Computed values

1. reduced-density amorphous InGaZnO4 (ρ = 5.24 g cm⁻³), Zn atom (with a share of the trapped electrons; neighbours O at 1.91 and 1.97 Å; nearest metal In at 2.63 Å; 1.79 Å from the defect) at an O vacancy (charge 0; the missing O was bonded to 1 In and 3 Zn; nearest metals Zn at 1.8 Å, In at 1.9 Å, Zn at 2.3 Å and Zn at 2.7 Å): DFT-r2SCAN (remark: a learned potential made the glass) additional s electron count in the atom's sphere compared with its defect-free value 0.05
2. amorphous ternary oxide containing indium and zinc in a mole ratio of 1 to 1, In atom (with a share of the trapped electrons; neighbours O at 2.22, 2.33 and 2.38 Å; nearest metal Zn at 3.20 Å; 1.74 Å from the defect) at an O vacancy (charge 0; the missing O was bonded to 2 In and 1 Zn; nearest metals In at 1.7 Å, Zn at 2.0 Å, In at 2.2 Å, In at 3.1 Å and Zn at 3.8 Å): DFT-r2SCAN (remark: a learned potential made the glass) additional s electron count in the atom's sphere compared with its defect-free value 0.26